HISS run on (11-20)-oriented hexagonal ScCuIn surface (P6_3/mmc, #194), 4.5 Å slab finished: density of states within about 0.2 eV of the Fermi level = 0.571 states/eV per atom
TM run on TlSe-type InGaSe2 finished: density of states within about 0.2 eV of the Fermi level = 0.096 states/eV per atom
PBEsol run on LaAu, (001) film, ~9 Å thick, outermost Au replaced by Cu finished: density of states within about 0.2 eV of the Fermi level = 0.989 states/eV per atom
AM05 run on trigonal La2Pt3PdSn2 (P3m1, #156) finished: density of states within about 0.2 eV of the Fermi level = 0.569 states/eV per atom
r2SCAN run on (101)-oriented tetragonal Sr8Ca surface (I4/mmm, #139), 10.6 Å slab finished: density of states within about 0.2 eV of the Fermi level = 1.319 states/eV per atom
HISS+SOC run on tetragonal Ba3CaMg2 (P4/mmm, #123) finished: density of states within about 0.2 eV of the Fermi level = 0.895 states/eV per atom
PBEsol run on (100)-oriented tetragonal Ti2NbZn surface (I4/mmm, #139), 5.9 Å slab finished: density of states within about 0.2 eV of the Fermi level = 1.394 states/eV per atom
r2SCAN run on La6GaSb2, (10-10) film, thickness ≈ 15 Å, indices referred to the ordered cell, Y substituted for the outermost La finished: density of states within about 0.2 eV of the Fermi level = 1.312 states/eV per atom
PBEsol run on (11-20)-oriented rhombohedral BaSrMgPd surface (R3m, #160), 11.4 Å slab finished: density of states within about 0.2 eV of the Fermi level = 0.661 states/eV per atom
HSEsol run on (001)-oriented tetragonal Rh8Sn surface (I4/mmm, #139), 7.7 Å slab (remark: doubtful: the k-mesh, or the interpolation on it, may be too coarse) finished: density of states within about 0.2 eV of the Fermi level = 0.887 states/eV per atom
HSE06 run on (110)-oriented orthorhombic LaGa4Al surface (Cmcm, #63), 8.6 Å slab (remark: doubtful) finished: density of states within about 0.2 eV of the Fermi level = 0.188 states/eV per atom
r2SCAN run on Sc2Fe3Cu (P63/mmc), (10-10) surface, 8.3 Å film finished: density of states within about 0.2 eV of the Fermi level = 0.864 states/eV per atom, spin polarisation near the Fermi level = -39.88 %, largest spin moment on one atom = 2.843 μB
r2SCAN run on (001)-oriented orthorhombic AgZn4 surface (Immm, #71), 20.4 Å slab finished: density of states within about 0.2 eV of the Fermi level = 0.325 states/eV per atom
r2SCAN run on (110)-oriented tetragonal Hf3Pd5 surface (P4/mmm, #123), 12.0 Å slab finished: density of states within about 0.2 eV of the Fermi level = 0.526 states/eV per atom
AM05 run on (100)-oriented tetragonal LaNiCuSi2 surface (I-4m2, #119), 6.1 Å slab finished: density of states within about 0.2 eV of the Fermi level = 0.672 states/eV per atom
r2SCAN+SOC run on SrMg2PtGe (I4mm), (100) surface, 6.6 Å film finished: density of states within about 0.2 eV of the Fermi level = 0.524 states/eV per atom